With DFT-r2SCAN, we obtain for U₆Mn [I4/mcm] a formation energy per atom of 0.09 eV/atom. Calculations on RhIr3 [Pm-3m] with DFT-r2SCAN yield a formation energy per atom of -0.01 eV/atom. Calculations on C₁₁H₁₄N₂OS [P-1] with r2SCAN+rVV10 yield a formation energy per atom of -0.17 eV/atom. With r2SCAN+rVV10, we obtain for Cs₂MgCl₄ [Pnma] a formation energy per atom of -2.32 eV/atom. Calculations on Pt7InSn2Bi2 [I4/mmm] with DFT-r2SCAN yield a formation energy per atom of -0.35 eV/atom. Calculations on Li₂FeV(P₂O₇)₂ [P1] with r2SCAN+U yield a formation energy per atom of -2.49 eV/atom. Calculations on NbAl [P4/mmm] with DFT-r2SCAN yield a formation energy per atom of -0.35 eV/atom. With DFT-r2SCAN, we obtain for FrLa₂F₇ [Cmmm] a formation energy per atom of -4.12 eV/atom. Calculations on LiAg4F5 [I4] with DFT-r2SCAN yield a formation energy per atom of -1.54 eV/atom. With DFT-r2SCAN, we obtain for Ca₃PdCu₈ [R3m] a formation energy per atom of -0.13 eV/atom. Calculations on La₂PbSe [I4₁/amd] with r2SCAN+rVV10 yield a formation energy per atom of -1.55 eV/atom. Calculations on C₈H₁₁Br₃Ti [P-1] with r2SCAN+rVV10 yield a formation energy per atom of -0.35 eV/atom.